Simulation summary

formula	space group	system	functional	remark	electron affinity χ [eV]
KMnVF6	P312	(11-20) surface, 8.2 Å film	r2SCAN+rVV10	-	4.25
CuBi3O6	P2/m	(110) surface, 6.3 Å film	hybrid DFT (HSE06)	-	3.92
gallium orthotantalate (GaTaO₄)	C2/m, no. 12	(100) surface plane, 12.0 Å slab	DFT-PBEsol	-	3.05
Ca2CdI6	C2/m	sheet, 1 layer	DFT (LDA)	-	4.12
BaCdOPo	P63mc	(11-20) surface, 6.7 Å film	hybrid DFT (HSE06)	-	2.58
ZrSnS4	C2/m	sheet, 1 layer	HSE06+D3(BJ)	-	5.10
Pb₃SeTe₂(010)	C2/c, no. 15	20.2 Å slab	HISS	-	4.01
Mg₄ZnSe₅(112̄0)	R3m, no. 160	4.1 Å slab	DFT (r2SCAN)	-	3.09
rubidium hexachlorohafnate (Rb₂HfCl₆)	R3̄, no. 148	(101̄1) surface plane, 11.6 Å slab	MS-PBEl	-	2.46
SrPb₂F₆(001)	Immm, no. 71	12.4 Å slab	rev-vdW-DF2	-	2.22
lanthanum zinc titanate (La₂ZnTiO₆)	P2₁/c, no. 14	(010) surface plane, 5.6 Å slab	BEEF-vdW	-	2.59
LaYCu₂O₄(112̄0)	P3̄m1, no. 164	3.7 Å slab	hybrid DFT (HSE06)	-	1.54
Bi₃InSb₂Te₉	-	two-dimensional (2D) nanosheet	vdW-DF-cx	doubtful	4.61
Cd₃Zn₂Te₅(010)	Cm, no. 8	4.5 Å slab	BEEF-vdW	-	3.59
potassium aurate(III) (KAuO₂)	Cmcm, no. 63	(100) surface plane, 10.8 Å slab	hybrid DFT (HSE06)	-	2.08
CdHfF₆(001)	Fm3̄m, no. 225	12.6 Å slab	hybrid DFT (HSE06)	-	3.77